r²SCAN predicts that monoclinic CuAgSn4 (C2/c) has a spectral width of the hyperbolic regime of 0.00 eV and an average interband ε₂ between 800 and 2500 nm of 77.